{"formula": "intermediate in the aqueous cleavage of the Si-Si bond of Si(SiH3)F2-SiH3 (a cluster model of silicon) by H3PO4", "case": "3 further explicit waters, etchant at 1 mol/L, associative path; at this point: adduct", "xc": "ωB97M-V/SMD//B3LYP-D4", "partial charge on the leaving silicon from intrinsic atomic orbital analysis [e]": 0.37, "Wiberg index of the Si–O bond just formed": 0.14}